[Boltzmann equation in r2SCAN] CuAlGeTe₄ in I4̄, tetragonal: fraction of the phonon thermal conductivity carried by interband tunneling at 300 K (r2SCAN BTE) = 0.77 %, ratio of maximum to minimum directional lattice thermal conductivity at 300 K from the Boltzmann transport equation with the r2SCAN functional = 1.03, smallest eigenvalue of the κ_L tensor at 300 K (r2SCAN-BTE) = 5.15 W/(m·K), average phonon broadening relative to mode frequency at 300 K from the BTE with the r2SCAN functional = 1.49 %, directionally averaged lattice contribution to the thermal conductivity at 300 K (DFT, r2SCAN) = 5.26 W/(m·K)
[Boltzmann equation in r2SCAN] YMoN₂ in Pnma, orthorhombic: fraction of the phonon thermal conductivity carried by interband tunneling at 300 K (r2SCAN BTE) = 0.94 %, average phonon broadening relative to mode frequency at 300 K from the BTE with the r2SCAN functional = 0.53 %
[Boltzmann equation in r2SCAN] Na₂Zn₂Si₂O₇ in Ama2, orthorhombic: fraction of the phonon thermal conductivity carried by interband tunneling at 300 K (r2SCAN BTE) = 13.97 %, ratio of maximum to minimum directional lattice thermal conductivity at 300 K from the Boltzmann transport equation with the r2SCAN functional = 1.37, minimum over directions of the r2SCAN lattice thermal conductivity (LTC) at 300 K = 2.17 W/(m·K), average phonon broadening relative to mode frequency at 300 K from the BTE with the r2SCAN functional = 2.93 %, lattice thermal conductivity (κ_xx + κ_yy + κ_zz)/3 at 300 K (r2SCAN, BTE) = 2.59 W/(m·K)
[Boltzmann equation in r2SCAN+rVV10] KAlSb₄ in Pnma, orthorhombic: fraction of the phonon thermal conductivity carried by interband tunneling at 300 K (r2SCAN BTE) = 4.88 %, ratio of maximum to minimum directional lattice thermal conductivity at 300 K from the Boltzmann transport equation with the r2SCAN functional = 4.17, smallest eigenvalue of the κ_L tensor at 300 K (r2SCAN-BTE) = 0.79 W/(m·K), average phonon broadening relative to mode frequency at 300 K from the BTE with the r2SCAN functional = 1.42 %, r²SCAN+rVV10 κ_l,avg at T = 300 K = 1.6 W/(m·K)
[Boltzmann equation in r2SCAN+rVV10] B3 MgTe: fraction of the phonon thermal conductivity carried by interband tunneling at 300 K (r2SCAN BTE) = 1.00 %, ratio of maximum to minimum directional lattice thermal conductivity at 300 K from the Boltzmann transport equation with the r2SCAN functional = 1.00, smallest eigenvalue of the κ_L tensor at 300 K (r2SCAN-BTE) = 15.24 W/(m·K), average phonon broadening relative to mode frequency at 300 K from the BTE with the r2SCAN functional = 0.80 %, r²SCAN+rVV10 κ_l,avg at T = 300 K = 15.24 W/(m·K)
[Boltzmann equation in r2SCAN] SnIrSe in P2₁/c, monoclinic: fraction of the phonon thermal conductivity carried by interband tunneling at 300 K (r2SCAN BTE) = 0.71 %, ratio of maximum to minimum directional lattice thermal conductivity at 300 K from the Boltzmann transport equation with the r2SCAN functional = 1.02, smallest eigenvalue of the κ_L tensor at 300 K (r2SCAN-BTE) = 13.88 W/(m·K), average phonon broadening relative to mode frequency at 300 K from the BTE with the r2SCAN functional = 0.44 %, directionally averaged lattice contribution to the thermal conductivity at 300 K (DFT, r2SCAN) = 14.05 W/(m·K)
[Boltzmann equation in r2SCAN+rVV10] MgCdGe2P4 in I-4: fraction of the phonon thermal conductivity carried by interband tunneling at 300 K (r2SCAN BTE) = 0.54 %, lattice thermal conductivity anisotropy κ_max/κ_min at 300 K (dispersion-corrected r2SCAN) = 1.09, lattice thermal conductivity along the least conductive direction at 300 K (dispersion-corrected r2SCAN) = 12.7 W/(m·K), mean phonon Γ/ω (r2SCAN+vdW, 300 K) = 0.7 %, lattice thermal conductivity (κ_xx + κ_yy + κ_zz)/3 at 300 K (r2SCAN, BTE) = 13.47 W/(m·K)
[Boltzmann equation in r2SCAN+rVV10] Al2Sn4O11 in P-1: fraction of the phonon thermal conductivity carried by interband tunneling at 300 K (r2SCAN BTE) = 2.00 %, ratio of maximum to minimum directional lattice thermal conductivity at 300 K from the Boltzmann transport equation with the r2SCAN functional = 1.51, smallest eigenvalue of the κ_L tensor at 300 K (r2SCAN-BTE) = 10.96 W/(m·K), average phonon broadening relative to mode frequency at 300 K from the BTE with the r2SCAN functional = 0.90 %, r²SCAN+rVV10 κ_l,avg at T = 300 K = 14.17 W/(m·K)
[Boltzmann equation in r2SCAN] Zn₂SeS in R3m, rhombohedral: fraction of the phonon thermal conductivity carried by interband tunneling at 300 K (r2SCAN BTE) = 0.71 %, ratio of maximum to minimum directional lattice thermal conductivity at 300 K from the Boltzmann transport equation with the r2SCAN functional = 1.06, smallest eigenvalue of the κ_L tensor at 300 K (r2SCAN-BTE) = 16.69 W/(m·K), average phonon broadening relative to mode frequency at 300 K from the BTE with the r2SCAN functional = 1.51 %, directionally averaged lattice contribution to the thermal conductivity at 300 K (DFT, r2SCAN) = 17.4 W/(m·K)
[Boltzmann equation in r2SCAN] ScV3O9 in P21/m: fraction of the phonon thermal conductivity carried by interband tunneling at 300 K (r2SCAN BTE) = 13.64 %, maximum-to-minimum directional phonon thermal conductivity ratio at 300 K from the r²SCAN functional = 1.23, minimum over directions of the r2SCAN lattice thermal conductivity (LTC) at 300 K = 3.62 W/(m·K), mean fractional phonon linewidth ⟨Γ/ω⟩ at T = 300 K from r²SCAN = 2.2 %, lattice thermal conductivity (κ_xx + κ_yy + κ_zz)/3 at 300 K (r2SCAN, BTE) = 4.03 W/(m·K)
[Boltzmann equation in r2SCAN+rVV10] MgCdTe₂ in P4̄m2, tetragonal: fraction of the phonon thermal conductivity carried by interband tunneling at 300 K (r2SCAN BTE) = 1.00 %, ratio of maximum to minimum directional lattice thermal conductivity at 300 K from the Boltzmann transport equation with the r2SCAN functional = 1.14, smallest eigenvalue of the κ_L tensor at 300 K (r2SCAN-BTE) = 4.85 W/(m·K), average phonon broadening relative to mode frequency at 300 K from the BTE with the r2SCAN functional = 1.30 %, lattice thermal conductivity (κ_xx + κ_yy + κ_zz)/3 at 300 K (r2SCAN, BTE) = 5.29 W/(m·K)
[Boltzmann equation in r2SCAN] Na₂MgSiO₄ in Pc, monoclinic: fraction of the phonon thermal conductivity carried by interband tunneling at 300 K (r2SCAN BTE) = 8.29 %, ratio of maximum to minimum directional lattice thermal conductivity at 300 K from the Boltzmann transport equation with the r2SCAN functional = 1.48, smallest eigenvalue of the κ_L tensor at 300 K (r2SCAN-BTE) = 5.01 W/(m·K), average phonon broadening relative to mode frequency at 300 K from the BTE with the r2SCAN functional = 2.20 %, lattice thermal conductivity (κ_xx + κ_yy + κ_zz)/3 at 300 K (r2SCAN, BTE) = 6.06 W/(m·K)
[Boltzmann equation in r2SCAN+rVV10] Ca3Al2O6 in I4/mmm: fraction of the phonon thermal conductivity carried by interband tunneling at 300 K (r2SCAN BTE) = 9.93 %, ratio of maximum to minimum directional lattice thermal conductivity at 300 K from the Boltzmann transport equation with the r2SCAN functional = 1.81, lattice thermal conductivity along the least conductive direction at 300 K (dispersion-corrected r2SCAN) = 5.08 W/(m·K), average phonon broadening relative to mode frequency at 300 K from the BTE with the r2SCAN functional = 2.42 %, lattice thermal conductivity (κ_xx + κ_yy + κ_zz)/3 at 300 K (r2SCAN, BTE) = 7.81 W/(m·K)
[Boltzmann equation in r2SCAN] Cu2Al2TeS3 in C2: fraction of the phonon thermal conductivity carried by interband tunneling at 300 K (r2SCAN BTE) = 2.06 %, ratio of maximum to minimum directional lattice thermal conductivity at 300 K from the Boltzmann transport equation with the r2SCAN functional = 1.27, smallest eigenvalue of the κ_L tensor at 300 K (r2SCAN-BTE) = 4.99 W/(m·K), average phonon broadening relative to mode frequency at 300 K from the BTE with the r2SCAN functional = 3.19 %, lattice thermal conductivity (κ_xx + κ_yy + κ_zz)/3 at 300 K (r2SCAN, BTE) = 5.75 W/(m·K)
[Boltzmann equation in r2SCAN] CuGeF₆ in P1̄, triclinic: fraction of the phonon thermal conductivity carried by interband tunneling at 300 K (r2SCAN BTE) = 7.16 %, average phonon broadening relative to mode frequency at 300 K from the BTE with the r2SCAN functional = 2.86 %
[Boltzmann equation in r2SCAN] Sn₃SiO₈ in Immm, orthorhombic: fraction of the phonon thermal conductivity carried by interband tunneling at 300 K (r2SCAN BTE) = 2.43 %, ratio of maximum to minimum directional lattice thermal conductivity at 300 K from the Boltzmann transport equation with the r2SCAN functional = 1.63, smallest eigenvalue of the κ_L tensor at 300 K (r2SCAN-BTE) = 13.84 W/(m·K), average phonon broadening relative to mode frequency at 300 K from the BTE with the r2SCAN functional = 1.74 %, directionally averaged lattice contribution to the thermal conductivity at 300 K (DFT, r2SCAN) = 18.0 W/(m·K)